Computed values

Sn₆O (space group No. 163) | WC (remark: doubtful: it includes the strain energy of another functional's geometry) | formation energy from the elements -0.21 eV/atom
HfSnSi2O8 (space group P2) | DFT (PBE) | mean atomic volume 11.3 Å3/atom
CoNiSi₂ (space group No. 123) | DFT (PBEsol) | calculated E_gap 0.00 eV
wurtzite beryllium selenide (space group No. 186), +3% (0001) biaxial strain, out-of-plane dimension fixed | DFT (PBE) | ΔE vs. the undeformed cell 21.82 meV/atom | average of the two in-plane principal stresses (tension taken as positive) 4.329 GPa
Sc₂In₂AlN₅ (space group No. 160), (0001)-plane biaxial strain: +1.2% | DFT (PBEsol) | calculated E_g (direct) 1.624 eV
PtIrSi₂ (space group No. 31), (001)-plane biaxial strain: +2% | DFT (PBEsol) | DOS near E_F (about ±0.2 eV) 0.138 states/eV per atom | ΔE vs. the undeformed cell 12.85 meV/atom | average of the two in-plane principal stresses (tension taken as positive) 6.951 GPa
Li₂CoSe₂ (space group No. 115) | WC (remark: not the ground state) | DOS near E_F (about ±0.2 eV) 0.543 states/eV per atom | spin polarisation of the electronic states near the Fermi level -26.36 % | highest spin magnetic moment among all atomic sites 2.030 μB
YSc₂In₂N₅ (space group No. 44), (001)-plane biaxial strain: +2% | r2SCAN meta-GGA | cell length a 3.351 angstrom | cell parameter along the b axis 4.774 angstrom | lattice constant c 16.18 angstrom | theoretical density 6.139 g/cm^3 | average nearest-neighbor distance 2.300 angstrom | shortest Sc–X distance (X in the first shell) 2.277 angstrom